DFT results

CaMnSnO₄ (Imma) | r2SCAN+U | high-frequency edge of the phonon DOS 662 cm^-1 | maximum longitudinal phonon frequency at the Gamma point 662 cm^-1 | centroid of the phonon DOS 324 cm^-1 | TD derived from the average phonon frequency 621 K | largest phonon DOS gap 0 cm^-1 | vibrational zero-point energy 60.2 meV per atom
ordered Mg₀.₅Cd₀.₂₅Zn₀.₂₅O (I4̄2m) | r²SCAN | high-frequency edge of the phonon DOS 631 cm^-1 | maximum longitudinal phonon frequency at the Gamma point 631 cm^-1 | centroid of the phonon DOS 345 cm^-1 | TD derived from the average phonon frequency 662 K | largest phonon DOS gap 26 cm^-1 | vibrational zero-point energy 64.1 meV per atom
BiSnSbO₆ (P3̄1c) | r²SCAN | high-frequency edge of the phonon DOS 671 cm^-1 | maximum longitudinal phonon frequency at the Gamma point 671 cm^-1 | centroid of the phonon DOS 350 cm^-1 | TD derived from the average phonon frequency 672 K | largest phonon DOS gap 27 cm^-1 | vibrational zero-point energy 65.1 meV per atom
ZnPt₃O₈ (R3̄m) | r2SCAN+rVV10 (remark: may be too low, without LO-TO splitting) | high-frequency edge of the phonon DOS 620 cm^-1
Mn(N₂H₄)(SO₄) (Pccn) | r²SCAN | high-frequency edge of the phonon DOS 3504 cm^-1 | maximum longitudinal phonon frequency at the Gamma point 3504 cm^-1 | centroid of the phonon DOS 941 cm^-1 | TD derived from the average phonon frequency 1805 K | largest phonon DOS gap 1724 cm^-1 | vibrational zero-point energy 175.0 meV per atom
CaRu₃O₁₂ (R3c) | r²SCAN (remark: has imaginary modes; may be too low, without LO-TO splitting) | high-frequency edge of the phonon DOS 974 cm^-1
Ca₂OsH₆ (Fm3̄m) | r²SCAN | high-frequency edge of the phonon DOS 1972 cm^-1 | centroid of the phonon DOS 793 cm^-1 | TD derived from the average phonon frequency 1521 K | largest phonon DOS gap 781 cm^-1 | vibrational zero-point energy 147.5 meV per atom | constant-volume specific heat capacity at 298 K 0.397 kJ/(kg K)
CaZnF₄ (I4₁/a) | r²SCAN | high-frequency edge of the phonon DOS 523 cm^-1 | maximum longitudinal phonon frequency at the Gamma point 523 cm^-1 | centroid of the phonon DOS 256 cm^-1 | TD derived from the average phonon frequency 490 K | largest phonon DOS gap 6 cm^-1 | vibrational zero-point energy 47.5 meV per atom
Cu4TiSe4 (I-42m) | r²SCAN | high-frequency edge of the phonon DOS 341 cm^-1 | maximum longitudinal phonon frequency at the Gamma point 339 cm^-1 | centroid of the phonon DOS 158 cm^-1 | TD derived from the average phonon frequency 304 K | largest phonon DOS gap 87 cm^-1 | vibrational zero-point energy 29.4 meV per atom
CaZnGeO₄ (Cmcm) | r²SCAN | high-frequency edge of the phonon DOS 808 cm^-1 | maximum longitudinal phonon frequency at the Gamma point 808 cm^-1 | centroid of the phonon DOS 359 cm^-1 | TD derived from the average phonon frequency 688 K | largest phonon DOS gap 95 cm^-1 | vibrational zero-point energy 66.7 meV per atom
Ag4MnTe4 (I-42m) | r2SCAN+rVV10 | high-frequency edge of the phonon DOS 173 cm^-1 | centroid of the phonon DOS 99 cm^-1 | TD derived from the average phonon frequency 189 K | largest phonon DOS gap 10 cm^-1 | vibrational zero-point energy 18.4 meV per atom | constant-volume specific heat capacity at 298 K 0.220 kJ/(kg K)
tetragonal PdO (P42/mmc) | r²SCAN (remark: may be too low, without LO-TO splitting) | high-frequency edge of the phonon DOS 636 cm^-1
EuVO4 (I41/a) | r²SCAN | high-frequency edge of the phonon DOS 878 cm^-1 | maximum longitudinal phonon frequency at the Gamma point 877 cm^-1 | centroid of the phonon DOS 370 cm^-1 | TD derived from the average phonon frequency 710 K | largest phonon DOS gap 230 cm^-1 | vibrational zero-point energy 68.9 meV per atom
Sr₃O₂(SO₄) (Cmc2₁) | r²SCAN | high-frequency edge of the phonon DOS 1137 cm^-1 | maximum longitudinal phonon frequency at the Gamma point 1137 cm^-1 | centroid of the phonon DOS 372 cm^-1 | TD derived from the average phonon frequency 714 K | largest phonon DOS gap 348 cm^-1 | vibrational zero-point energy 69.2 meV per atom
Mg₆FeO₈ (Fm3̄m) | r2SCAN+U | high-frequency edge of the phonon DOS 693 cm^-1 | maximum longitudinal phonon frequency at the Gamma point 692 cm^-1 | centroid of the phonon DOS 410 cm^-1 | TD derived from the average phonon frequency 786 K | largest phonon DOS gap 0 cm^-1 | vibrational zero-point energy 76.2 meV per atom
SrVSeO6 (P-31c) | r²SCAN | high-frequency edge of the phonon DOS 754 cm^-1 | centroid of the phonon DOS 385 cm^-1 | TD derived from the average phonon frequency 739 K | largest phonon DOS gap 20 cm^-1 | vibrational zero-point energy 71.6 meV per atom | constant-volume specific heat capacity at 298 K 0.525 kJ/(kg K)
AgZnGaF₆ (P3̄1c) | r²SCAN | high-frequency edge of the phonon DOS 534 cm^-1 | maximum longitudinal phonon frequency at the Gamma point 534 cm^-1 | centroid of the phonon DOS 258 cm^-1 | TD derived from the average phonon frequency 495 K | largest phonon DOS gap 22 cm^-1 | vibrational zero-point energy 48.0 meV per atom
iridium(IV) sulfide (IrS₂) (Pnma) | r²SCAN | high-frequency edge of the phonon DOS 478 cm^-1 | centroid of the phonon DOS 275 cm^-1 | TD derived from the average phonon frequency 528 K | largest phonon DOS gap 39 cm^-1 | vibrational zero-point energy 51.2 meV per atom | constant-volume specific heat capacity at 298 K 0.249 kJ/(kg K)
dicopper trioxide (Cu₂O₃) (R3̄c) | r²SCAN | high-frequency edge of the phonon DOS 593 cm^-1 | centroid of the phonon DOS 366 cm^-1 | TD derived from the average phonon frequency 702 K | largest phonon DOS gap 0 cm^-1 | vibrational zero-point energy 68.0 meV per atom | constant-volume specific heat capacity at 298 K 0.544 kJ/(kg K)
CaMgIn4S8 (R3m) | r²SCAN | high-frequency edge of the phonon DOS 402 cm^-1 | maximum longitudinal phonon frequency at the Gamma point 378 cm^-1 | centroid of the phonon DOS 195 cm^-1 | TD derived from the average phonon frequency 373 K | largest phonon DOS gap 12 cm^-1 | vibrational zero-point energy 36.2 meV per atom
ZrP₂S₆ (P4₂/m) | r²SCAN | high-frequency edge of the phonon DOS 633 cm^-1 | centroid of the phonon DOS 273 cm^-1 | TD derived from the average phonon frequency 524 K | largest phonon DOS gap 75 cm^-1 | vibrational zero-point energy 50.8 meV per atom | constant-volume specific heat capacity at 298 K 0.546 kJ/(kg K)
wurtzite-derived Mg2SbN3 (Cmc21) | r²SCAN | high-frequency edge of the phonon DOS 805 cm^-1 | maximum longitudinal phonon frequency at the Gamma point 805 cm^-1 | centroid of the phonon DOS 405 cm^-1 | TD derived from the average phonon frequency 777 K | largest phonon DOS gap 41 cm^-1 | vibrational zero-point energy 75.3 meV per atom
Ca₄ZnO₅ (I4) | r²SCAN | high-frequency edge of the phonon DOS 580 cm^-1 | maximum longitudinal phonon frequency at the Gamma point 580 cm^-1 | centroid of the phonon DOS 287 cm^-1 | TD derived from the average phonon frequency 550 K | largest phonon DOS gap 0 cm^-1 | vibrational zero-point energy 53.3 meV per atom
ordered Mg₀.₅Cd₀.₅Se (I4̄2d) | r2SCAN+rVV10 | high-frequency edge of the phonon DOS 317 cm^-1 | maximum longitudinal phonon frequency at the Gamma point 317 cm^-1 | centroid of the phonon DOS 159 cm^-1 | TD derived from the average phonon frequency 304 K | largest phonon DOS gap 80 cm^-1 | vibrational zero-point energy 29.5 meV per atom